Computed values

The reaction O-H* + Ru(tmm)(CO)3 → O-Ru(CO)3(tmm·H)* (Ru(tmm)(CO)3 = tricarbonyl(trimethylenemethane)ruthenium) at a full inhibitor layer of (3-aminopropyl)triethoxysilane (bound by APTES + H* → SiC7H18NO2* + C2H6O; 1.4 per nm²), less one molecule per cell, on amorphous SiO<sub>2</sub> with 4.1 OH/nm² (1.45 nm² surface unit cell, gas-phase pressure of 10 Pa) was studied in transition-state theory on HSE06-D3(BJ)//r²SCAN+rVV10 (remark: not checked against measurements; from a constrained structure, not a true saddle; one patch of a glass that a learned potential made; the product can fall back, so it assumes a further step that takes 1 s; the slab has a lower form; with estimated vibrations), where its log10(r<sub>net</sub> / s⁻¹) per site at 150 °C, competing reactions neglected equals -10.1, its log10(r<sub>net</sub> / s⁻¹) per site at 250 °C, competing reactions neglected equals -8.6 and its log10(r<sub>net</sub> / s⁻¹) per site at 350 °C, competing reactions neglected equals -8.8. Within transition-state theory on optB88-vdW//r²SCAN+rVV10, the reaction N-H* + Ru(EtCp)2 → N-Ru(EtCp)* + EtCpH (Ru(EtCp)2 = bis(ethylcyclopentadienyl)ruthenium) at a full inhibitor layer of butyltrihydroxysilane (bound by Si(nBu)(OH)3 + NH2* → SiC4H11O3* + NH3; 3.4 per nm²), less one molecule per cell, on amorphous Si3N4 with 4.3 NH2 and 4.3 NH per nm² (1.16 nm² cell, gas at 10 Pa) (remark: not checked against measurements; an unconfirmed saddle; its edge-sharing tetrahedra may be unusually reactive; one patch of a glass that a learned potential made; the reference layer relaxed to a lower form; the separated products may be too high; the slab has a lower form; with estimated vibrations) is found to have a log10(r<sub>net</sub> / s⁻¹) per site at 150 °C, competing reactions neglected of -28.1, a log10(r<sub>net</sub> / s⁻¹) per site at 250 °C, competing reactions neglected of -20.4 and a log10(r<sub>net</sub> / s⁻¹) per site at 350 °C, competing reactions neglected of -16.8.